Compound & Symmetry & Method & Minimum first-shell distance around Ni [Å] & Largest Ni–ligand distance in the first coordination shell [Å] \\
\hline
monoclinic sodium nickel oxide (NaNiO$_{2}$) & P2$_{1}$/c, no. 14 & DFT (r2SCAN) & 1.902 & 2.119 \\